Computed values

Formula; Space group; Case; Functional; Remark; Result
wurtzite AlN; P63mc; Ga–Ge complex (Ga_Al–Ge_Al), charge +1, atom: N with 1 Ge at 1.88 Å, 2 Al at 1.91 Å and 1 Ga at 1.98 Å, 1.9 Å from the defect; r²SCAN; -; "N Bader charge q (ground state) -1.97 e; change in N Bader charge relative to the perfect crystal 0.44 e"
BCl3 adsorbed on Ge(111)-(1×1)-Cl with monolayer Cl termination of the top Ge atoms; -; molecularly adsorbed at 0.80 per nm²; r2SCAN+rVV10; -; "smallest interatomic distance between non-bonded adsorbate Cl and surface Cl atoms 3.68 Å; largest adsorption-induced change in B-Cl bond length 0.001 Å"
amorphous In-Zn oxide (In:Zn = 1:2); -; "O atom (neighbours Zn at 1.99 Å (which has 4 O), In at 2.08 Å (5 O), In at 2.14 Å (5 O); 2.47 Å from the defect) at an O vacancy holding one H (charge -1; as H on metal; the missing O was bonded to 2 In and 2 Zn; nearest metals In at 1.9 Å, Zn at 2.1 Å, Zn at 2.1 Å, In at 2.2 Å and Zn at 3.5 Å)"; r2SCAN ΔSCF; "not checked against measurements; a learned potential made the glass; it may ionize in a larger cell; metals trap two of the electrons, and in HSE06 such forms are almost never as stable as charge +1; without the cell's charged background, about 0.2 eV higher per unit of positive charge"; O 1s binding energy relative to the average for oxygen in the defect-free film -0.56 eV
bare Cu(111); -; "Ta atom (in Cl4Ta; bonded to 4 Cl, and to 4 Cu of the surface) of the adsorbed product of the step TaCl5 → TaCl4* + Cl*, coverage 1.14 per nm²"; PBEsol ΔSCF on r2SCAN+rVV10 geometries; "its lab check passed, but had no case like this; its calibration, in a metal, may not carry over; the product may have lower forms; less sure for a transition metal in a compound"; Ta 4f7/2 BE (vs. E_F, one-point calibration to experiment) 24.12 eV
a free-standing (110) film of 6 cation layers cut from tetragonal (P42/nmc) HfO2; -; indexed on a 3.6 × 3.6 × 5.2 Å cell, with 1 NH3 taken up on each face per 26 Å² cell; PBEsol on r2SCAN+rVV10 geometries; "not checked against measurements; it may have no barrier to the lower form; sensitive to the arrangement of H; only metastable"; abs. face-to-face vacuum-level offset 0.02 eV
A-type La2O3; -; Zr–vacancy complex (Zr_La–V_O), charge +3, on the O site with 4 La at 2.37 to 2.45 Å, atom: Zr with 6 O at 2.14 to 2.18 Å, part of the defect; HSE06 ΔSCF on r2SCAN geometries; such values missed their lab check, which had only other elements; Zr 3d XPS chemical shift vs. Zr on the La site (q = +1) 0.05 eV
BN; F-43m; C–Mg complex (C_N–Mg_B), charge +1, spin 1/2, about C1 symmetry, nucleus: C with 3 B at 1.52 to 1.61 Å, 1 N at 1.56 Å and 1 Mg at 1.92 Å, part of the defect, 3.23 Å from the atom with the most spin; HSE06; probably depends on the cell's size; "A_iso(¹³C) -0.45 MHz; b(¹³C) (where A∥ = a + 2b) 2.52 MHz; atomic spin population (Voronoi partitioning) 0.017 electrons; net p-electron spin within the atom's projector augmented-wave sphere 0.013 electrons"
beta-Si3N4; P63/m; vacancy–H complex (V_N–H_i), 3-fold Si-coordinated N site, mean distance 1.74 Å, total magnetic moment 0 μB for q = -2 and 1 μB for q = -3; r²SCAN; such energies were too low in their lab check; "E_opt (vertical), electron photoionization to the conduction band from charge -3 1.14 eV; E_em for hole capture at q = -3 (vertical, if radiative) 3.84 eV"
the aqueous oxidation of the Ge-Si bond of GeH2F-SiH3 (a cluster model of SiGe) by HO2⁻; -; 3 further explicit waters, etchant at 1 mol/L, multistep oxidation; ωB97M-V/C-PCM//B3LYP-D4; "this method missed its lab check; the change with temperature is unreliable; counts from a minimum that may not be reached; ωB97M-V's barriers for Ge and SiGe are far above those from measured etch rates"; log10 of the pseudo-first-order Eyring rate constant per bond in s⁻¹ at 80 °C and 1 mol/L etchant 7.4
gaseous Rh(EtCp)(cod); -; name: (1,5-cyclooctadiene)(ethylcyclopentadienyl)rhodium; G0W0@ωB97X-D3(BJ)//ωB97X-D3(BJ); not checked against measurements; "IE of occupied level 19, numbered from the top with degenerate levels merged 16.2 eV; IE of occupied level 20, numbered from the top with degenerate levels merged 16.6 eV; IE of occupied level 21, numbered from the top with degenerate levels merged 16.9 eV; IE of occupied level 22, numbered from the top with degenerate levels merged 17.5 eV; IE of occupied level 23, numbered from the top with degenerate levels merged 17.8 eV; IE of occupied level 24, numbered from the top with degenerate levels merged 19.1 eV"
platinum at the (10-11)[1-210] symmetric tilt grain boundary in hcp ruthenium; -; one segregated atom for every 0.66 nm² of boundary; r²SCAN; this method missed its lab check; energy change on moving the solute from a substitutional site in bulk Ru to the most stable segregation site -0.07 eV
reaction Rh(Me-amd)(CO)2* → Rh(CO)2* + Me-amd* on Rh(111) precovered with 10.2 O per nm²; -; 1.57 nm² cell, Me-amd: N,N'-dimethylacetamidinate; RPBE//rev-vdW-DF2; DFT didn't follow the whole path; E_TS − E(gas-phase reactant) 2.16 eV
silicon substituting for germanium in a free-standing black-phosphorus-like puckered GeS monolayer; -; -; HSE06; "the defect holds the carrier little better than the perfect sheet does; such values missed their lab check"; "ε(2+/+) − E_v -0.65 eV; E_c − ε(2+/+) 3.11 eV; defect level ε(+2/+1) with respect to the vacuum level -6.24 eV"
GaN in the flat-layer P6_3/mmc-type hexagonal structure (planarity imposed), with Zn on 8.33% and Zr on 8.33% of cation sites; -; pinned to the wurtzite polymorph's (0001) surface mesh, biaxial in-plane strain of -2%, cation disorder from a single Ga40Zn4Zr4N48 SQS; HSE06 on r2SCAN+rVV10 geometries; this method missed its lab check; calculated band-gap energy (counting any defect levels) 2.84 eV
reaction Cu(P(CH3)3)(acac)* → Cu(CH3C(O)CHC(CH2)O)(P(CH3)3)* + H* on Al-terminated θ-CuAl2(001) precovered with 5.5 C2H5 per nm²; -; 1.83 nm² cell, acac: acetylacetonate; rev-vdW-DF2; "this method missed its lab check on clean surfaces' barriers; the surface itself rearranges; the layer rearranges into a higher form than its reference, and a lower one may exist; it binds differently on the clean surface"; ΔE_TS relative to the clean surface (gas-phase reference for both) 2.74 eV
a free-standing (100) film of 6 cation layers cut from non-polar orthorhombic (Pbcn) Hf0.5Zr0.5O2; -; indexed on a 4.9 × 5.7 × 5.2 Å cell, Hf and Zr in alternate planes, at -3% biaxial strain, bare; r2SCAN+rVV10; "not checked against measurements; it may have no barrier to the lower form; only metastable"; "mean Bader charge of the cations in cation layer 1 from the higher-vacuum-level face 2.59 e; mean Bader charge of the cations in cation layer 2 from the higher-vacuum-level face 2.66 e; mean Bader charge of the cations in cation layer 3 from the higher-vacuum-level face 2.66 e; mean Bader charge of the cations in cation layer 4 from the higher-vacuum-level face 2.67 e; mean Bader charge of the cations in cation layer 5 from the higher-vacuum-level face 2.66 e; mean Bader charge of the cations in cation layer 6 from the higher-vacuum-level face 2.56 e"
elementary step CH3CCHC(CH2)O* → CH2CCHC(CH2)O* + H* on the Al/Cu-terminated η2-CuAl(001) surface, with cell axes ordered b < c < a; -; -; RPBE//rev-vdW-DF2; -; forward barrier E_a,fwd, referenced to the adsorbed reactant 1.63 eV
amorphous In-Ga-Zn oxide (In:Ga:Zn = 5:1:3); -; "O atom (neighbours Zn at 2.02 Å (which has 3 O), Zn at 2.04 Å (4 O), In at 2.12 Å (5 O), In at 2.18 Å (5 O); 2.82 Å from the defect) at an O vacancy holding one H (charge +1; as H on metal; the missing O was bonded to 2 In and 2 Zn; nearest metals In at 1.9 Å, Zn at 2.0 Å, Zn at 2.4 Å, In at 2.6 Å and Ga at 3.5 Å)"; LAK ΔSCF on r2SCAN geometries; "not checked against measurements; a learned potential made the glass; without the cell's charged background, about 0.2 eV higher per unit of positive charge"; O 1s binding energy relative to the average for oxygen in the defect-free film 0.43 eV
interstitial oxygen in amorphous InGaZnO4 quenched at 270 K/ps; -; at a site where it rests at charge 0 as a peroxide ion, with O bonded to Zn at 2.01 Å, Zn at 2.05 Å, In at 2.34 Å, and O bonded to Zn at 2.06 Å, Ga at 2.14 Å; HSE06 (relaxed in HSE06); "a learned potential made the glass; not checked against measurements, and a related check on crystals missed; one site in one model; includes a lasting rearrangement of the glass"; ε(0/2−) − E_v 1.43 eV
SiO2(101) (α-cristobalite) with 4.9 F nm⁻²; -; ligand transfer F* + SiHCl(CH3)2 → H* + SiFCl(CH3)2, which hands H to a top Si atom (originally bonded to 3 O and 1 F), surface unit cell of 1.63 nm²; r2SCAN+rVV10; -; "H-Si separation at the saddle point (bond formed in the reaction) 1.59 Å; Si-F separation at the saddle point (bond formed in the reaction) 1.89 Å; silicon-hydrogen distance in the transition-state geometry, for the bond that breaks 1.74 Å; fluorine-silicon distance in the transition-state geometry, for the bond that breaks 1.83 Å; ν_imag of the transition state (lower bound) 113 cm-1"
aqueous-phase Si–O bond scission in the SiO2 model cluster Si(OSiH3)3-OH by H2O with the assistance of H2PO4⁻; -; with 3 extra explicit water molecules and 1 M etchant, via an associative route; r2SCAN-D4/SMD//B3LYP-D4; this method missed its lab check; "Gibbs free energy of the fourth transition state (Si-O bond cleavage) relative to the separated reactants at 25 °C 54.0 kJ/mol; G(product complex) − G(separated reactants) at 25 °C 15.6 kJ/mol"
LaSi2; I41/amd; randomly distributed substitutional Si on La sites, La-site fraction 19%, overall site fraction 6.2/100; GGA-PBEsol; "many defects may have changed form on relaxing; not fully relaxed"; "approx. La share of PDOS(E_F) 50 %; approx. Si share of PDOS(E_F) 50 %"
TiC; Fm-3m; P trapped at a vacancy of C, P next to 6 Ti, including the vacancy's formation, P taken from PH3 with release of H2, removed C referred to the pure element; PBEsol on rescaled r2SCAN geometries; not checked against measurements; "E_sol (no ZPE) 0.86 eV; energy of dissolution (r2SCAN ZPVE included) 0.71 eV"
H interstitial near the Si(001) interface with Al2O3; -; 0.8 Å into the Si from interface 1, the upper (001) face of Si against Al2O3, bonded to 1 O at charge +1, bonded to 1 Si at charge -1; HSE06; one site in one model; "total spin magnetization in charge state 0 1 Bohr magnetons; shortest interatomic distance from the H atom to a bonded neighbour, Si, charge state 0 1.527 Å; IAO-based partial atomic charge on H at total charge 0 -0.16 e; largest atomic Hirshfeld spin population, on Si, charge state 0 0.32 Bohr magnetons"